Simulation summary

Crystal & Space group & Method & Result \\
\hline
Rb2CrTe3O12 & R-3m, No. 166 & DFT-r2SCAN & dNN(Te–O) 1.88 Å; dNN(Cr–O) 1.90 Å; dNN(Rb–O) 3.04 Å \\
MnRhGe & P63/mmc, No. 194 & DFT-r2SCAN & dNN(Rh–Ge) 2.46 Å; nearest-neighbour Mn–Mn distance 2.75 Å \\
Y7Rh2Pd2 & Imm2, No. 44 & DFT-r2SCAN & dNN(Y–Rh) 2.83 Å; dNN(Y–Pd) 2.87 Å \\
C12H8CdN2O5 & P-1, No. 2 & r2SCAN+rVV10 & dNN(H–O) 0.97 Å; dNN(H–C) 1.08 Å; dNN(C–O) 1.24 Å; dNN(N–C) 1.33 Å; nearest-neighbour C–C distance 1.38 Å; dNN(Cd–O) 2.25 Å \\
Sr3Se2S & Immm & r2SCAN+rVV10 & dNN(Sr–S) 3.03 Å; dNN(Sr–Se) 3.09 Å \\
MgPd2Zn2 & C2/m, No. 12 & DFT-r2SCAN & dNN(Pd–Zn) 2.61 Å; dNN(Mg–Pd) 2.63 Å \\
Zr4Cu3Au & Pmm2, No. 25 & DFT-r2SCAN & nearest-neighbour Cu–Cu distance 2.56 Å; dNN(Cu–Au) 2.63 Å; dNN(Zr–Cu) 2.77 Å; dNN(Zr–Au) 2.83 Å \\
Sr2Pd15Au2 & R-3m, No. 166 & DFT-r2SCAN & nearest-neighbour Pd–Pd distance 2.65 Å; nearest-neighbour Au–Au distance 2.75 Å; dNN(Sr–Au) 3.24 Å \\
Rb2ZrTe3 & P21/c, No. 14 & r2SCAN+rVV10 & dNN(Zr–Te) 2.83 Å; dNN(Rb–Te) 3.50 Å \\
SrAgZnF6 & C2/c, No. 15 & DFT-r2SCAN & dNN(Zn–F) 1.95 Å; dNN(Ag–F) 2.12 Å; dNN(Sr–F) 2.39 Å \\
La2MnIr4Si3 & P-4m2, No. 115 & DFT-r2SCAN & dNN(Ir–Si) 2.44 Å; dNN(Mn–Ir) 2.50 Å; dNN(La–Ir) 3.18 Å \\
Cs2MnF4 & I4/mmm, No. 139 & r2SCAN+U & dNN(Mn–F) 2.10 Å; dNN(Cs–F) 3.07 Å \\